DFT results

α-cristobalite SiO2(101) with 4.9 single silanols per nm², etch step (*CH2)SiF(CH3)2 + HF(g) → *CH3 + SiF2(CH3)2(g) (HF breaking the last Si-C back bond), 1.63 nm² cell
functional: HSE06-D3(BJ)//r²SCAN+rVV10
lowest unoccupied level of the slab (after the step, with any gaseous product gone, relative to vacuum): -1.27 eV